Computed values

Compound; System; Functional; Remark; Energy relative to the preferred form with site symmetry mm2 [eV]; Mean NN distance d_NN of O [Å]; Displacement of the O atom from its ideal lattice site [Å]
cubic SiC (3C, F-43m) with 6.25% of the silicon atoms replaced by oxygen (3.0×10²¹ cm⁻³); periodic array of neutral dopants, at the undoped r2SCAN lattice, second-lowest competing form, site symmetry -43m; DFT-r2SCAN; not checked against measurements; 0.55; 1.946; 0.00